Simulation summary

rutile TiO2 with 2 Sc for Ti and 1 O vacancy in 8 formula units, lowest arrangement found, (110) film at 0% biaxial strain, space group Imm2, the ideal rutile cell's axes a ≤ b / PBEsol on r²SCAN+rVV10 geometries (remark: not checked against measurements; for one orientation of the dopants) / average Born effective charge of Ti along the a axis 5.36 e / bb component of the Born effective charge tensor averaged over Ti sites 5.36 e / average dynamical effective charge of titanium in the c direction 6.15 e / average Born effective charge of Sc along the a axis 4.18 e / bb component of the Born effective charge tensor averaged over Sc sites 4.18 e / average dynamical effective charge of scandium in the c direction 4.96 e
a (111) superlattice of perovskite SrTiO3 and LaScO3, 3 and 1 cation planes in turn, stress-free, space group P1, pseudocubic axes a ≤ b ≤ c / PBEsol on r²SCAN+rVV10 geometries (remark: not checked against measurements; its symmetry isn't settled) / average Born effective charge of Ti along the a axis 6.46 e / bb component of the Born effective charge tensor averaged over Ti sites 6.52 e / average dynamical effective charge of titanium in the c direction 6.40 e / average Born effective charge of Sc along the a axis 4.90 e / bb component of the Born effective charge tensor averaged over Sc sites 4.85 e / average dynamical effective charge of scandium in the c direction 4.93 e